Formula, Space group, Case, Theory, Remark, Conduction-band effective mass [m0], measured
LiCaP, "P-62m, No. 189", -1% biaxial strain in the (0001) plane, AM05, -, 0.35, -
Zn3S2Se, P3m1, -, PBE, -, 0.14, -
InGa5N6, Cm, +2% uniaxial strain along [001], PBEsol, -, 0.13, -
Ga2TeSe, "P-6m2, No. 187", -0.8% uniaxial strain along [11-20], PBE+D3(BJ), doubtful: the gap is so narrow that the bands may be inverted, 0.07, -
Li8HfO6, "R-3, No. 148", at 2.5 GPa, vdW-DF-cx, doubtful, 1.49, -
MoSSe, "P-6m2, No. 187", -1.5% biaxial strain in the (0001) plane, PBE+D3(BJ), -, 0.50, -
InGaZnO4, "R3m, No. 160", -3.6% uniaxial strain along [0001], PBEsol, doubtful: the differences between the cells may be largely numerical noise or rounding, 0.19, unstrained InGaZnO4 (amorphous): electron mass 0.34 m_e
MgHg3S3Se, "Pm, No. 6", -, revPBE, doubtful: the gap is so narrow that the bands may be inverted, 0.05, -
NaInO2, "R-3m, No. 166", -, PBEsol, -, 0.27, -
GeTeO4, "Cmmm, No. 65", -, LDA, -, 0.85, -
CdSn3O4, "Cm, No. 8", -, LDA, -, 0.35, -
HfZr2SiO8, "P-4m2, No. 115", on the lattice of HfZr2TiO8, PBE, -, 0.37, -
CSiO4, "P321, No. 150", -, LDA, -, 1.96, -
InAlO3, "R32, No. 155", -, PBE, -, 0.26, -
MgZn2O3, "P3m1, No. 156", at 4 GPa, PBEsol, -, 0.21, -
Ca2ZrHfO6, "P4/mmm, No. 123", -, PBE, -, 0.53, -
BaSrTi2O6, Fm-3m, +1% biaxial strain in the (001) plane, r²SCAN, -, 0.64, -
Ge3Si3N8, "C2, No. 5", -2.4% uniaxial strain along [001], LDA, -, 0.47, -
YIn2BN4, "I4/mmm, No. 139", -, PBE, doubtful: the gap is so narrow that the bands may be inverted, 0.06, -
4H-SiC, -, "+1.5% biaxial strain in the (0001) plane, other dimensions held", SCAN, -, 0.34, "unstrained SiC (4H, P63mc): electron mass 0.36 m_e (300 K)"
AlB3N4, "Pm, No. 6", +3.6% shear strain between [100] and [010], PBEsol, -, 0.62, -
GeO, "Pnma, No. 62", -, rSCAN, -, 0.55, -
SrSnSe2, "Imma, No. 74", -, PBE, -, 0.12, -
SnGeO3, Cm, -, PBE, doubtful, 0.41, -